Compound; Space group; Theory; Result
HoTa3O9; P2_1/m; r²SCAN; V/N 12.3 Å^3/atom
cubic perovskite KPaO3(100) slab; -; the study of adsorption in HSE06 (starting from r²SCAN's structures); ΔE_ads(CO) at the HSE06 level -0.27 eV
BaCa2O3; P-3m1; r²SCAN; "ε∞ 3.77; minimum optical phonon frequency at q = 0 81 1/cm; maximum zone-center phonon frequency with LO-TO splitting 515 1/cm"
monoclinic Ta6S(001) slab; -; r²SCAN; Ead of H using r²SCAN -1.27 eV